DFT results

Calculations on gaseous Y(NH2)(OiPr)2 (name: amidodiisopropoxoyttrium) with ωB97M-V//ωB97X-D3(BJ) yield a weight of N-centered 2p orbitals in the vertical-ionization hole orbital of 89 %, a weight of Y-centered 4d orbitals in the vertical-ionization hole orbital of 7 % and an rms radius of the orbital vacated by ionization without geometry relaxation of 1.3 angstrom.
With ωB97M-V//ωB97X-D3(BJ), we obtain for gaseous Sc(NH2)(OiPr)2 (name: amidodiisopropoxoscandium) a weight of N-centered 2p orbitals in the vertical-ionization hole orbital of 88 %, a weight of Sc-centered 3d orbitals in the vertical-ionization hole orbital of 9 % and an rms radius of the orbital vacated by ionization without geometry relaxation of 1.2 angstrom.